Simulation summary

When gaseous POCl3 (name: phosphoryl chloride) is calculated with binary-encounter-Bethe (BEB) theory on G0W0 levels//ωB97X-D3(BJ) (remark: this method missed its lab check), the peak total electron-impact ionisation cross-section is 13.6 Å². We ran binary-encounter-Bethe (BEB) theory on Hartree-Fock orbitals with an ωB97M-V threshold on gaseous Ga(SH) (name: (sulfanyl)gallium) (remark: this method missed its lab check) and found that its peak total electron-impact ionisation cross-section is 7.69 Å². We ran binary-encounter-Bethe (BEB) theory on Hartree-Fock orbitals with an ωB97M-V threshold on gaseous AsH2(hmds) (name: (bis(trimethylsilyl)amino)arsine) (remark: this method missed its lab check) and found that its peak total electron-impact ionisation cross-section is 29.8 Å². We ran binary-encounter-Bethe (BEB) theory on G0W0 levels//ωB97X-D3(BJ) on gaseous CF2ClCF2Cl (name: 1,2-dichlorotetrafluoroethane) (remark: this method missed its lab check) and found that its peak total electron-impact ionisation cross-section is 13.5 Å². When gaseous NbO(OH)3 (name: trihydroxooxoniobium) is calculated with binary-encounter-Bethe (BEB) theory on G0W0 levels//ωB97X-D3(BJ) (remark: not checked against measurements), the peak total electron-impact ionisation cross-section is 12.1 Å² and the electron energy at which the ionization cross section peaks is 92 eV. We ran binary-encounter-Bethe (BEB) theory on Hartree-Fock orbitals with an ωB97M-V threshold on gaseous SiH(OH)3 (name: trihydroxysilane) (remark: this method missed its lab check; its ionization threshold is unsure) and found that its peak total electron-impact ionisation cross-section is 7.88 Å². We ran binary-encounter-Bethe (BEB) theory on Hartree-Fock orbitals with an ωB97M-V threshold on gaseous AsClBr2 (name: dibromochloroarsine) (remark: this method missed its lab check) and found that its peak total electron-impact ionisation cross-section is 14.1 Å². We ran binary-encounter-Bethe (BEB) theory on Hartree-Fock orbitals with an ωB97M-V threshold on gaseous MgCl(OSiMe3) (name: chloro(trimethylsiloxo)magnesium) (remark: this method missed its lab check) and found that its peak total electron-impact ionisation cross-section is 19.0 Å².